Simulation summary

## iron tetraphosphide (FeP4) [C222_1]
r2SCAN results
formation energy per atom: -0.33 eV per atom

## Hf3SiN [Cmcm]
r2SCAN results
formation energy per atom: -1.25 eV per atom

## MgHf2N2S2 [R-3m]
rev-vdW-DF2 results
formation energy per atom: -1.78 eV per atom

## BeZn8As6 [Cmm2]
r2SCAN results
formation energy per atom: -0.20 eV per atom

## LiAlW4Si7N16 [R3m]
r2SCAN results
formation energy per atom: -1.12 eV per atom

## AlSi4C4N [Cmc2_1]
HSE06 results
formation energy per atom: -0.50 eV per atom

## ZrSnO4 [Cmmm]
HSEsol results
formation energy per atom: -2.69 eV per atom

## bismuth antimonide (BiSb) [R-3m]
r2SCAN+rVV10 results
formation energy per atom: 0.01 eV per atom

## K6Ta3Nb3O12(BO3)4 [Pmc2_1]
r2SCAN results
formation energy per atom: -2.81 eV per atom

## TmTa5B12 [Immm]
r2SCAN results
formation energy per atom: -0.73 eV per atom

## Rb2KBa2W2O8(AsO4) [P-1]
r2SCAN0 results
formation energy per atom: -2.43 eV per atom

## Ni3CuAl5 [R3m]
r2SCAN results
formation energy per atom: -0.54 eV per atom

## La2IrO6 [P2_1/c]
r2SCAN results
formation energy per atom: -2.48 eV per atom

## KTl5O3 [P2/m]
r2SCAN results
formation energy per atom: -0.81 eV per atom

## Cu2Mg2Hg3CdGa2Te10 [C2]
r2SCAN+rVV10 results
formation energy per atom: -0.41 eV per atom

## Zr6BeB11 [P-62m]
r2SCAN results
formation energy per atom: -1.01 eV per atom

## barium pyrocarbonate (BaC2O5) [Pna2_1]
HSE06 results
formation energy per atom: -1.93 eV per atom

## rhombohedral germanium selenide
r2SCAN+rVV10 results
formation energy per atom: -0.18 eV per atom
observed: GeSe (Pnma): formation enthalpy -50.3 kJ/mol (298.15 K, fluorine combustion calorimetry)

## NiPd3Si4 [P2_1/m]
r2SCAN results
formation energy per atom: -0.48 eV per atom

## Cs3KPdPtC4 [Cm]
r2SCAN results
formation energy per atom: -0.10 eV per atom

## Ga3AlN4 [I-42m]
HSE06 results
formation energy per atom: -0.78 eV per atom

## W2Si3As3Se4 [P-6]
r2SCAN+D4 results
formation energy per atom: -0.34 eV per atom

## CuBe2AlO4 [P-3m1]
r2SCAN results
formation energy per atom: -2.63 eV per atom

## CaTa3ON5 [P1]
r2SCAN results
formation energy per atom: -1.61 eV per atom

## Ti5Ta3N9 [P1]
r2SCAN results
formation energy per atom: -1.66 eV per atom

## SrGa4Al8O19 [P6_3/mmc]
r2SCAN results
formation energy per atom: -2.95 eV per atom

## ZnAl2B6 [R-3m], nonmagnetic calculation
r2SCAN+rVV10 results
formation energy per atom: 0.01 eV per atom

## PbHfV2O8 [P-1]
r2SCAN+U results
formation energy per atom: -2.58 eV per atom

## SmSbOSe2 [Pnma]
HSE06+D3 results
formation energy per atom: -1.79 eV per atom

## Ba8CuZnGa2N8 [Pmmm]
optB86b-vdW results
formation energy per atom: -0.60 eV per atom

## LaTe2S [I41/amd]
r2SCAN+rVV10 results
formation energy per atom: -1.50 eV per atom

## RbAgCdTe2 [Pnma]
HSE06+D3 results
formation energy per atom: -0.63 eV per atom